First-principles data

missing Ge atom close to the GeO$_2$/Ge(001) heterointerface, distance to interface 2 = 0.1 Å, in a-GeO$_2$, nearest neighbors 1 × Ge, 3 × O; HSE06 hybrid DFT (remark: one site in one model; one charge is only metastable; the defect moves or rebonds away from this site; includes a wider rearrangement of the stack; this method missed its lab check); energy of the 0/-1 charge transition level above the valence-band maximum of germanium: 2.14 eV; thermodynamic transition level (0/-1), energy below the conduction band minimum of Ge: -1.48 eV; trap energy E$_T$ − E$_V$ for the 0/-1 transition, with respect to the a-GeO$_2$ valence band: 5.32 eV; E$_C$ − E$_t$ (0/-1, a-GeO$_2$): -0.13 eV; energy of the 0/-2 charge transition level above the valence-band maximum of germanium: 1.28 eV; thermodynamic transition level (0/-2), energy below the conduction band minimum of Ge: -0.62 eV